DFT results

1. Ir in Fm3̄m, P_Ir: r2SCAN (remark: not checked against measurements) formation energy relative to that of P's most stable site 0.00 eV
2. Mo₃Si in Pm3̄n, P_Si: RPBE (remark: not checked against measurements) formation energy relative to that of P's most stable site (extreme Mo-rich limit, where a native defect costs no energy) 0.00 eV, formation energy relative to that of P's most stable site (extreme Si-rich limit, where a native defect costs no energy) 0.63 eV, formation energy relative to that of P's most stable site (chemical potentials midway between their two extremes) 0.00 eV
3. CoSi₂ in Fm3̄m, P_Si: RPBE (remark: not checked against measurements) formation energy relative to that of P's most stable site (extreme Co-rich limit, where a native defect costs no energy) 0.00 eV, formation energy relative to that of P's most stable site (extreme Si-rich limit, where a native defect costs no energy) 0.38 eV, formation energy relative to that of P's most stable site (chemical potentials midway between their two extremes) 0.00 eV
4. RhSi in Pnma, P_Rh: RPBE (remark: not checked against measurements) formation energy relative to that of P's most stable site (extreme Rh-rich limit, where a native defect costs no energy) 5.89 eV, formation energy relative to that of P's most stable site (extreme Si-rich limit, where a native defect costs no energy) 0.21 eV, formation energy relative to that of P's most stable site (chemical potentials midway between their two extremes) 3.05 eV
5. Ni₂Si in Pnma, P_Ni, Wyckoff 4c site of Ni, shortest interatomic distance 2.32 Å (to Si): RPBE (remark: not checked against measurements) formation energy relative to that of P's most stable site (extreme Ni-rich limit, where a native defect costs no energy) 3.31 eV, formation energy relative to that of P's most stable site (extreme Si-rich limit, where a native defect costs no energy) 0.24 eV, formation energy relative to that of P's most stable site (chemical potentials midway between their two extremes) 1.77 eV
6. PtSi in Pnma, P_Si: PBEsol (remark: not checked against measurements; the crystal distorts easily, so it may depend on the cell) formation energy relative to that of P's most stable site (extreme Pt-rich limit, where a native defect costs no energy) 0.00 eV, formation energy relative to that of P's most stable site (extreme Si-rich limit, where a native defect costs no energy) 0.24 eV, formation energy relative to that of P's most stable site (chemical potentials midway between their two extremes) 0.00 eV
7. TiSi in Pnma, Pᵢ: RPBE (remark: not checked against measurements) formation energy relative to that of P's most stable site (extreme Ti-rich limit, where a native defect costs no energy) 5.15 eV, formation energy relative to that of P's most stable site (extreme Si-rich limit, where a native defect costs no energy) 1.97 eV, formation energy relative to that of P's most stable site (chemical potentials midway between their two extremes) 3.55 eV
8. W in Im-3m, P on W's site: RPBE (remark: not checked against measurements) formation energy relative to that of P's most stable site 0.00 eV